Task: estimate the DFT (PBEsol) result for Cd2MgCaSe4 (P2/m) (remark: without LO-TO splitting).
Answer: highest optical phonon frequency at Γ 234 cm-1